Calculated properties

formula	case	theory	remark	shortest bond from adsorbate Cl to surface Hf [angstrom]	largest adsorption-induced change in Si-Cl bond length [angstrom]	largest adsorption-induced change in Si-C bond length [angstrom]
SiMe3Cl adsorbed on bare monoclinic HfO2(001)	coverage 0.95 × 10¹⁴ cm⁻², molecular state	r²SCAN+rVV10	the surface is metastable, as it has a lower form; at best metastable, as a reacted form is lower in r2SCAN+rVV10; a bond of the surface opens	2.62	0.109	-0.020